DFT results

BaZnSn3 (space group I4mm)
functional: r2SCAN meta-GGA
cell volume per atom: 28.7 Å3/atom

Zn3Ni4Sb2O12 (space group C2/c, #15)
functional: r2SCAN+U with the gap of HSE06, with independent particles
Im(ñ) of the film at 248 nm: 0.28
refractive index n of the film at 248 nm: 2.25